Computed values

A surface Hf atom (bonded to 4 O and 4 F; 2.4 Å below the adsorbate-free surface's top heavy atom; one of 3 alike) beside intact adsorbed Ta(NMe2)5 on fluorinated monoclinic HfO2(-111), with 18.3 F per nm² (coverage 0.76 per nm²) was studied in r²SCAN ΔSCF on r²SCAN+rVV10 geometries (remark: its lab check passed, but had no case like this; the surface is metastable, as it has a lower form; its calibration, in a metal, may not carry over; a bond of the surface opens; less sure, as electrons probably drifted into a level that the hole pulls down; less sure for a transition metal in a compound), where its Hf 4f7/2 core ionization energy (relative to the vacuum level of the surface with no adsorbate, calibrated using one experimental peak) equals 24.53 eV.